Computed values

| Crystal | Symmetry | Theory | Result |
|---|---|---|---|
| BaCaZr2O6 | #65 | HSE06 hybrid DFT | calculated minimum direct band gap 4.89 eV; calculated band gap with SOC 4.65 eV |
| W2OF8 | #1 | HSE06 hybrid DFT | calculated minimum direct band gap 1.78 eV |
| ZnInPS | R3m | HSE06 hybrid DFT | calculated minimum direct band gap 1.70 eV; calculated band gap with SOC 1.67 eV |
| MgMn3Te4 | #115 | HSE06 hybrid DFT | calculated minimum direct band gap 2.97 eV; calculated band gap with SOC 2.82 eV |
| Na3Ca2RhO6 | #12 | HSE06 hybrid DFT | calculated minimum direct band gap 1.80 eV |
| FrCaBiCl6 | #149 | HSE06 hybrid DFT | calculated minimum direct band gap 5.14 eV; calculated band gap with SOC 3.88 eV; calculated SOC-corrected minimum direct gap 3.92 eV |
| K2YNb5O15 | P4/mbm | HSE06 hybrid DFT | calculated minimum direct band gap 3.65 eV; calculated band gap with SOC 3.29 eV |
| Na3CdSbSe4 | #14 | HSE06 hybrid DFT | calculated minimum direct band gap 2.80 eV; calculated band gap with SOC 2.53 eV; calculated SOC-corrected minimum direct gap 2.72 eV |
| ScCrTaO6 | #102 | HSE06 hybrid DFT | calculated minimum direct band gap 1.72 eV; calculated band gap with SOC 1.72 eV |
| K2MgO2 | Ibam | HSE06 hybrid DFT | calculated minimum direct band gap 4.62 eV; calculated band gap with SOC 4.25 eV |
| EuC2O2N2 | #161 | HSE06 hybrid DFT | calculated minimum direct band gap 2.17 eV |
| Sr2AgPtO6 | #14 | HSE06 hybrid DFT | calculated minimum direct band gap 0.35 eV |
| HgZnS2 | #8 | GW (G₀W₀@r2SCAN) | calculated minimum direct band gap 1.61 eV; Z_VBM 0.75; Z_CBM 0.78; calculated band gap with SOC 1.60 eV; calculated SOC-corrected minimum direct gap 1.60 eV |
| Tl2BeCl4 | #11 | HSE06 hybrid DFT | calculated minimum direct band gap 4.62 eV; calculated band gap with SOC 4.28 eV; calculated SOC-corrected minimum direct gap 4.34 eV |
| Y3Cu3Sb4 | #220 | HSE06 hybrid DFT | calculated minimum direct band gap 0.68 eV; calculated band gap with SOC 0.50 eV; calculated SOC-corrected minimum direct gap 0.58 eV |
| Rb3PaPu3S8 | #166 | HSE06 hybrid DFT | calculated minimum direct band gap 1.62 eV |
| Ba3Sn2Sb4 | #15 | HSE06 hybrid DFT | calculated minimum direct band gap 0.70 eV; calculated band gap with SOC 0.57 eV; calculated SOC-corrected minimum direct gap 0.63 eV |
| Na2MnGaS4 | #82 | HSE06 hybrid DFT | calculated minimum direct band gap 1.86 eV |
| BaMgVF6 | #163 | r2SCAN+U | calculated minimum direct band gap 2.41 eV |
| Ba2ZnSbAs | #11 | HSE06 hybrid DFT | calculated minimum direct band gap 0.84 eV; calculated band gap with SOC 0.79 eV; calculated SOC-corrected minimum direct gap 0.79 eV |
| KNp2Br6 | #12 | HSE06 hybrid DFT | calculated minimum direct band gap 1.32 eV |
| Ra2ScO3Cl | #129 | HSE06 hybrid DFT | calculated minimum direct band gap 5.25 eV; calculated band gap with SOC 5.02 eV; calculated SOC-corrected minimum direct gap 5.17 eV |
| (H3O)C2O2Cl2F·5H2O | #2 | HSE06 hybrid DFT | calculated minimum direct band gap 6.57 eV; calculated band gap with SOC 6.54 eV |
| Li2SO4 | Cmcm | HSE06 hybrid DFT | calculated minimum direct band gap 8.63 eV; calculated band gap with SOC 8.31 eV |